We ran optPBE-vdW on PdAl$_{2}$ in I4/mmm, no. 139 and found that its atomic volume is 15.5 Å³/atom.
We ran DFT-PBEsol on Ga$_{3}$AlO$_{6}$ in R$\bar{3}$, no. 148 and found that its direction-averaged optical dielectric constant is 4.092, its orientationally averaged refractive index in the long-wavelength limit is 2.023 and its birefringence n$_{∥}$ − n$_{⊥}$ relative to the optic axis is -0.033.
We ran DFT (LDA) on Sn$_{2}$TiS$_{3}$Se$_{3}$ in P3m1, no. 156 (under 2 GPa) and found that its atomic volume is 20.6 Å³/atom.
We ran DFT-PBEsol on K2S2O5 in P21/m and found that its average bond length from K to its 7 closest atoms is 2.833 angstrom.
We ran PET-OMat-S (machine-learned potential) on CaAgIn in I4/mmm and found that its atomic volume is 26.9 Å³/atom.
When L12 NbCo3 in Pm-3m is calculated with DFT-PBEsol (remark: without LO-TO splitting), the highest-frequency Γ mode without LO–TO splitting is 265 cm⁻¹.
When TlLiCu2Br4 in I222 is calculated with HSEsol, the frequency of the lowest Γ-point optical mode (negative values denote imaginary frequencies) is 20.03 cm⁻¹.
When FrCsAt2 in P4/mmm (+0.8% biaxial strain in the (001) plane) is calculated with DFT-PBEsol, the ε(0) is 8.4.
We ran PET-MAD-S 1.6 (machine-learned potential) on HgGaAsS in R3m, no. 160 and found that its G$_{H}$ is 29.09 GPa, its polycrystalline Young's modulus (Hill) is 74.98 GPa, its C$_{11}$ is 95.22 GPa, its C$_{12}$ is 35.19 GPa, its C$_{13}$ is 36.58 GPa and its C$_{33}$ is 131.6 GPa.
When KZrNO$_{5}$ in C2/c, no. 15 is calculated with r²SCAN+D3(BJ)-ATM (remark: doubtful), the reciprocal of the direction-averaged inverse hole effective mass is 2.285 m_e.
We ran PET-OMAD-S (machine-learned potential) on Y3IrAg2 in P-3m1 and found that its atomic volume is 21.4 Å³/atom.
We ran HISS+SOC on Nb2WTaC4 in Cm and found that its average DOS within approximately ±0.2 eV of the Fermi level is 0.427 states/eV per atom.
When Hg$_{2}$Cd$_{2}$Se$_{3}$Te in Pm, no. 6 (biaxially strained by -1.5% in the (100) plane) is calculated with DFT (r2SCAN) (remark: without LO-TO splitting), the highest-frequency Γ mode without LO–TO splitting is 189 cm⁻¹.
We ran DFT (LDA) on HfTi3P2 in I4mm and found that its computed E$_{g}$ is 0.00 eV.
We ran hybrid DFT (HSE06) on ScZrW$_{4}$ in F$\bar{4}$3m, no. 216 (biaxially strained by -1.5% in the (111) plane) and found that its frequency of the lowest Γ-point optical mode (negative values denote imaginary frequencies) is 139.5 cm⁻¹.
We ran PET-OMat-S (machine-learned potential) on ScPtCd in I4mm, no. 107 (remark: without LO-TO splitting) and found that its highest-frequency Γ mode without LO–TO splitting is 242 cm⁻¹.
We ran DFT-PBEsol on Cd$_{3}$MgSe$_{4}$ in I$\bar{4}$2m, no. 121 and found that its frequency of the lowest Γ-point optical mode (negative values denote imaginary frequencies) is 45.22 cm⁻¹.
We ran hybrid DFT (HSE06) on GaAl$_{4}$Sb$_{5}$ in I$\bar{4}$m2, no. 119 and found that its computed smallest valence-to-conduction band gap at the same k-point is 1.485 eV. In the lab, Al0.8Ga0.2Sb (alloy, F-43m) shows a band gap of 1.49 eV (300 K, cast ingot, p-type 8.6e17 to 2.8e18 cm-3, optical).
We ran optB88-vdW on MgZn$_{4}$SSe$_{4}$ in I$\bar{4}$m2, no. 119 (-2% axial strain in the [001] direction) and found that its strain energy is 1.272 meV/atom and its uniaxial stress (+ tensile, − compressive) is -0.833 GPa.
When STO in P2$_{1}$/m, no. 11 is calculated with PBEsol+DMFT, the largest lasting magnetic moment of any d shell in the paramagnetic regime is 0.028 μB and the maximum equal-time d-shell moment is 1.197 μB.
We ran r²SCAN+SOC on HfSiGe$_{2}$O$_{8}$ in Cmmm, no. 65 and found that its computed E$_{g}$ is 3.09 eV.
When Ba$_{2}$SrCaAg in P4/mmm, no. 123 is calculated with DFT (r2SCAN), the average DOS within approximately ±0.2 eV of the Fermi level is 0.976 states/eV per atom, the Drude plasma energy ħω_p averaged over directions is 2.296 eV, the basal-plane Drude plasma energy ħω_p is 2.360 eV, the intraband plasma energy for polarisation parallel to the c axis is 2.161 eV, the (ρλ)_avg over directions is 38.25 10⁻¹⁶ Ω m² and the ρ$_{0λ}$ within the basal plane is 37.84 10⁻¹⁶ Ω m².
When BaSnF6 in R-3m is calculated with DFT (r2SCAN), the formation enthalpy is -3.36 eV/atom.
We ran DFT-PBEsol on Ca$_{2}$CuZn$_{6}$ in P$\bar{3}$m1, no. 164 and found that its formation enthalpy is -0.19 eV/atom.